First-principles data

rock salt InN | rev-vdW-DF2 | ΔEf 0.2 eV atom⁻¹ [experiment: InN (P63mc): formation enthalpy = -4.8 kcal/mol (298 K)]
rhombohedral ordered ZnSe₀.₅Te₀.₅ (R3m) | DFT-PBE | ΔEf -0.6 eV atom⁻¹
GaAl2NSb2 (Imm2) | DFT-PBE | ΔEf -0.2 eV atom⁻¹
trigonal PbSi₃C₂Ge₂ (P3m1) | DFT (r2SCAN) | ΔEf 0.2 eV atom⁻¹
tetragonal CuSrO₂ | MACE-MPA-0 (machine-learned potential) | ΔEf -1.9 eV atom⁻¹
hexagonal ordered Ti₀.₅Hf₀.₅Ge (P6̄m2) | r2SCAN+rVV10 (remark: doubtful: it includes the strain energy of another functional's geometry) | ΔEf -0.4 eV atom⁻¹
La3AlO6 (Pm) | vdW-DF (remark: doubtful: it includes the strain energy of another functional's geometry) | ΔEf -3.6 eV atom⁻¹
hexagonal ReMoW₂S₈ (P6̄m2) | optB88-vdW (remark: doubtful: it includes the strain energy of another functional's geometry) | ΔEf -0.9 eV atom⁻¹